Computed values

At the r²SCAN+D3(BJ) level, YOI (P4/nmm, No. 129) shows an atomic volume of 24 Å3/atom.

According to WC, Sc4O3 (I4/mmm) has an atomic volume of 13 Å3/atom.

According to r²SCAN+SOC, In3AlNAs3 (P3m1, No. 156) has an atomic volume of 24 Å3/atom.

At the PBEsol level, PbGeTe6 (P4/mmm) shows an atomic volume of 30 Å3/atom.